Simulation summary

wolframite-type nickel molybdate (111) surface (No. 13), outermost layer O, subsurface O and O / r2SCAN+U / half the trace of the surface stress tensor (tensile positive): 0.9 N/m